DFT results

compound; symmetry; system; method; work function Φ [eV]
IrCo; -; slab model of the (001) surface, approximately 9 Å thick, {311} in cubic notation, with aluminum replacing the outermost iridium; PBEsol; 4.36
Cu₂As; P4/nmm; (100) slab, 5.6-Å-thick slab; PBEsol; 4.83